CaHfSb₂ [R-3m] was studied in r²SCAN+rVV10, where its mean Bader basin volume (Ca) equals 14.6 Å³, its mean Bader basin volume (Hf) equals 16.2 Å³ and its mean Bader basin volume (Sb) equals 39.8 Å³.

Within r2SCAN, ScInS2 [R-3m] is found to have an elastic constant (C11) of 100 GPa, an elastic constant (C12) of 26.7 GPa, an elastic constant (C13) of 28.7 GPa, an elastic constant (C33) of 105 GPa, an elastic constant (C44) of 23.4 GPa and an elastic constant (C14) of 8.7 GPa.

Sr₇Mn₄O₁₂ [P2₁/c] was studied in HSE06, where its sizes of the largest moments within atomic spheres (Mn) equals 3.53 μB.

Within r2SCAN, NiCu₂Zn [I-4m2] is found to have a colour CIELAB (L*) of 85, a colour CIELAB (a*) of -1, a colour CIELAB (b*) of 4 and a colour CIELAB (C*) of 4.

SnP₂O₃Cl₈ [P-1] was studied in r²SCAN+rVV10, where its nearest neighbours (P–O) equals 1.48 Å, its nearest neighbours (P–Cl) equals 1.96 Å, its nearest neighbours (Sn–O) equals 2.13 Å and its nearest neighbours (Sn–Cl) equals 2.35 Å.

Within HSE06, NdTeCl [P4/nmm] (remark: 4f levels left out) is found to have a calculated least direct gap of 1.00 eV, a calculated band gap with spin-orbit coupling of 0.69 eV and a calculated least direct gap with spin-orbit coupling of 0.69 eV.

PtVSe4 [Cm] was studied in r²SCAN+rVV10, where its shear modulus equals 22.0 GPa, its Young's modulus equals 56.0 GPa, its Poisson ratio equals 0.27, its density equals 7.22 g/cm³, its hydrostatic bulk modulus equals 34.0 GPa and its universal anisotropy index equals 4.3.

Mg₅Zn [Pmma] was studied in r2SCAN, where its elastic constant (C44) equals 15.9 GPa, its elastic constant (C55) equals 26.4 GPa and its elastic constant (C66) equals 16.6 GPa.

Within r2SCAN, LaZrIr₂Zn [I-4m2] is found to have a states at the Fermi level per eV per atom of its element (La 5d) of 0.58, a states at the Fermi level per eV per atom of its element (La 4f) of 0.068, a states at the Fermi level per eV per atom of its element (Zr 4d) of 0.72, a states at the Fermi level per eV per atom of its element (Ir 5d) of 0.24 and a states at the Fermi level per eV per atom of its element (Zn 3d) of 0.010.

Bi₄O₅I₂ [P2₁] was studied in r2SCAN, where its electron density of states mass equals 0.83 m_e, its effective density of conduction states at 300 K equals 1.9e+19 per cm³, its distance to the next conduction band equals 0.02 eV, its hole mass equals 4.2 m_e, its hole density of states mass equals 6.2 m_e and its effective density of valence states at 300 K equals 3.9e+20 per cm³.

Within r²SCAN+rVV10, CsKAu₂Se₂ [Amm2] is found to have a nearest neighbours (Au–Se) of 2.43 Å, a nearest neighbours (K–Au) of 3.41 Å and a nearest neighbours (Cs–Se) of 3.49 Å.

Within r2SCAN, CaYGa₂Al₂ [P-3m1] is found to have a colour CIELAB (L*) of 74, a colour CIELAB (a*) of -1, a colour CIELAB (b*) of 10 and a colour CIELAB (C*) of 10.